Calculated properties

With PBE, we obtain for Pd6Ge2Si (space group P-62m) (+3.6% (0001) biaxial strain) (remark: doubtful) an E_strain of 13.39 meV atom⁻¹.
Calculations on Al4PSbAs2 (space group I-4) (+2.4% equibiaxial strain in (001), other strain components zero) with PBEsol yield an E_strain of 12.51 meV atom⁻¹ and an average in-plane stress (tensile positive) of 3.402 GPa.
Calculations on ordered NiGe0.125Si0.875 (space group Cm) (-1.5% equibiaxial strain in (001), other strain components zero) with LDA yield a mean density of states in a window of roughly ±0.4 eV centred on EF of 0.269 states/eV per atom.
With r2SCAN, we obtain for Nb2Fe2Mn2O9 (space group P-3c1) a largest local magnetic moment (spin contribution) of 4.490 μB.
Experimentally, GaMnNi2 (Fm-3m) has a saturation moment per atom of 1.05 μB. With PBE, we obtain for cubic Heusler GaMnNi2 a magnetic moment of 1.01 μB/atom.
Calculations on Al2YLaO6 (space group I-42m) (-3% (001) biaxial strain) with HSE06@PBE yield a computed direct band gap of 5.119 eV.
Calculations on a sheet of AsSbSTe2 (-1.5% biaxial strain in its plane) with PBE+D3(BJ) yield a reciprocal of the direction-averaged inverse hole effective mass of 0.219 mₑ, an E_strain of 3.557 meV atom⁻¹ and a mean in-plane 2D stress (positive = tensile) of -1.482 N/m.
With PBE, we obtain for Si2GeO6 (space group C222) (-2.4% (001) biaxial strain) a first-shell Ge bond distance (max.) of 1.739 angstrom and a lattice strain perpendicular to the (001) planes of 2.881 %.
Calculations on ordered Ga0.5Al0.5Sb (space group Pm) (ε_[010] = +1.6%, uniaxial) with PBEsol (remark: doubtful: the gap is so narrow that the bands may be inverted) yield a me* of 0.03 mₑ.
With PBE+U, we obtain for Ga12NiEu4 (space group Im-3m) an E_form of -0.37 eV/atom.
With PBEsol, we obtain for TiSiO4 (titanium orthosilicate) (space group P2) (+1.6% strain along [010], no Poisson relaxation) a mean nearest-neighbour distance of 1.676 angstrom, a distance from oxygen to the closest atom in its first coordination shell of 1.624 angstrom and a first-shell O bond distance (max.) of 1.817 angstrom.
With PBE, we obtain for Nb2ZrHfO8 (space group P-4m2) (+1.5% (001) biaxial strain) a cell length a of 3.640 angstrom, a length of lattice vector c of 10.25 angstrom, a density ρ of 7.136 g/cc, a mean nearest-neighbour distance of 2.071 angstrom, a distance from niobium to the closest atom in its first coordination shell of 2.058 angstrom and a first-shell Nb bond distance (max.) of 2.061 angstrom.
With PBEsol, we obtain for Mg4Pb4S7Se (space group Cm) (+0.5% (100) biaxial strain) a me* of 0.58 mₑ.
With PBE, we obtain for ordered TiGa0.5Al0.5 (space group Pmmm) (+1% (001) biaxial strain) a cell length a of 2.853 angstrom, a b-axis lattice constant of 4.070 angstrom, a length of lattice vector c of 5.587 angstrom, a density ρ of 4.925 g/cc, a mean nearest-neighbour distance of 2.791 angstrom and a distance from gallium to the closest atom in its first coordination shell of 2.794 angstrom.
Calculations on AlB3P4 (space group Pmm2) with HSE06 yield a computed direct band gap of 0.812 eV.
Calculations on an isolated sheet of ordered W0.5Mo0.5S2 (+3% equibiaxial in-plane strain) with GFN1-xTB (tight binding) yield a computed direct band gap of 1.375 eV.